Computed values

| Compound | Space group | System | Method | Remark | Energy of defect formation with the Fermi level at the gap centre [eV] |
|---|---|---|---|---|---|
| Ba2SrO3 | Immm | interstitial Ba, in the growth that favours it most | r²SCAN with HSE06 band edges | further charges may be stable | 1.93 |